Calculated properties

With PBE+D3(BJ), we obtain for Sn3S5Se in P3m1 a reciprocal of the direction-averaged inverse hole effective mass of 0.549 m₀.

With PBE, we obtain for Cd5MnS5Se in P3m1 (at 0.5 GPa) a maximum local spin moment of 4.213 μ_B.

With PBE, we obtain for CuAu2 in P-3m1 (biaxial ε_∥ = -0.75%, (0001) plane) a unit-cell parameter a of 2.872 Å, a unit cell dimension c of 6.753 Å, a crystal density of 15.75 g cm⁻³, an average nearest-neighbor distance of 2.691 Å, a shortest Au–neighbor distance in the first coordination shell of 2.691 Å and a largest Au–ligand distance in the first coordination shell of 3.012 Å.

Calculations on NiPd2Co in P4/mmm with LDA yield an electronic density of states near the Fermi level (within about 0.2 eV) of 1.591 states/eV per atom, a spin polarization near the Fermi level of -79.15 % and a maximum local spin moment of 1.921 μ_B.